Simulation summary

## Mo2As3 (100) (P21/m), t_film = 12.0 Å
LDA results
electron work function: 5.18 eV

## TiCoGe2 (100) (P4/nmm), t_film = 9.2 Å
r²SCAN results
electron work function: 4.53 eV

## Zr3As2 (100) (Pnma), t_film = 10.5 Å
TASK results
electron work function: 3.34 eV

## AgAs2 (001) (P21/c), t_film = 11.6 Å
PBEsol results
electron work function: 4.75 eV